## Si₅Ge₃C₂ (space group No. 8), under an applied pressure of 9 GPa
LDA results
electronic DOS in a window of about ±0.2 eV centered on the Fermi energy: 0.076 states/eV per atom

## Cu₂CdGeS₂Te₂ (space group No. 42), ε_[001] = +1.5%, uniaxial
PBEsol results
cell volume per atom: 23.5 Å3/atom

## YMgAl4 (space group F-43m)
r²SCAN results
remark: without LO-TO splitting
ω_max(Γ): 407 cm-1

## Cs₂HfO₃ (space group No. 63)
r²SCAN results
ΔHf: -2.70 eV per atom

## C₃S₈ (space group No. 2), under an applied pressure of 1 GPa
r²SCAN+D3(BJ) results
calculated lowest direct bandgap: 1.707 eV

## Sn₄SiS₄Se₆ (space group No. 156)
PET-OMat-S+D3(BJ) (machine-learned potential) results
Hill-averaged shear modulus GH: 19.64 GPa
Hill-averaged Young's modulus: 50.68 GPa
c11: 116.9 GPa
c12: 45.51 GPa
c13: 17.05 GPa
c33: 37.88 GPa

## hexagonal close-packed titanium
SCAN results
electronic DOS in a window of about ±0.2 eV centered on the Fermi energy: 0.964 states/eV per atom
Fermi-surface average of vF: 2.868 10⁵ m/s

## MgFePd₆ (space group No. 123), (001)-plane biaxial strain: +2%, cell clamped out of plane
PBEsol results
total magnetic moment per atom: 0.52 μB/atom

## AlSbSSe₃ (space group No. 1)
TASK results
calculated lowest direct bandgap: 2.168 eV

## InI (space group Fm-3m)
r²SCAN results
calculated lowest direct bandgap: 1.455 eV

## PuOs₂Sn₂ (space group No. 139)
PET-OMat-S (machine-learned potential) results
remark: without LO-TO splitting
ω_max(Γ): 226 cm-1

## Co₂FeSi (space group No. 225)
r²SCAN results
a-axis length: 5.600 Å
theoretical density: 7.632 g/cm³
average nearest-neighbor distance ⟨dNN⟩: 2.425 Å
expt.: a = 5.658 Å (L2_1)